{"compound": "Ba2P6O17", "space_group": "P21", "system": "(10-1) surface, ending in O (out of BaO) over half a plane of O, half a plane of O, P, O, Ba (out of BaO) and O", "method": "r2SCAN meta-GGA", "E − E_VBM of occupied surface states [eV]": 1.20, "energy of the lowest unoccupied surface state below the CBM [eV]": 1.10, "mean of the two principal surface stresses (tension positive) [N/m]": 0.4}
{"compound": "perovskite KNiF3", "space_group": "Pm-3m", "system": "(210) surface, ending in half a plane of KF over NiF2", "method": "r²SCAN+U", "E − E_VBM of occupied surface states [eV]": 0.37, "energy of the lowest unoccupied surface state below the CBM [eV]": 1.50, "mean of the two principal surface stresses (tension positive) [N/m]": 0.2}
{"compound": "chalcopyrite magnesium silicon arsenide(1 0 1) surface", "space_group": "I-42d, No. 122", "system": "top layer a half-occupied layer of As, then Mg", "method": "r2SCAN meta-GGA", "E − E_VBM of occupied surface states [eV]": 0.29, "energy of the lowest unoccupied surface state below the CBM [eV]": 0.36, "mean of the two principal surface stresses (tension positive) [N/m]": 2.3}
{"compound": "rhombohedral barium fluorogermanate(10-10) surface", "space_group": "R-3, No. 148", "system": "top layer F, then F and F", "method": "r2SCAN meta-GGA", "E − E_VBM of occupied surface states [eV]": 0.52, "mean of the two principal surface stresses (tension positive) [N/m]": 0.7}